| crystal | space group | theory | result |
|---|---|---|---|
| PbVO₂(PO₄) | P2₁/c, No. 14 | r²SCAN | stiffness coefficient c44 44.5 GPa; stiffness coefficient c55 33.2 GPa; stiffness coefficient c66 28.4 GPa; stiffness coefficient c15 -4.6 GPa; stiffness coefficient c25 -7.6 GPa; stiffness coefficient c35 -1.5 GPa |
| Ti2NbPt9 | P4/mmm | r²SCAN | mean net atomic charge of Ti from Bader analysis 1.68 e; mean net atomic charge of Nb from Bader analysis 1.69 e; mean net atomic charge of Pt from Bader analysis -0.56 e |
| BaH2Cl4 | Fddd | HSE | calculated smallest direct gap 6.99 eV; calculated SOC-corrected band gap 6.92 eV |
| Ti-Pd-Au compound TiPd₂Au₂ | P2₁/m, No. 11 | r²SCAN | N(EF) with SOC 0.59 per eV per atom |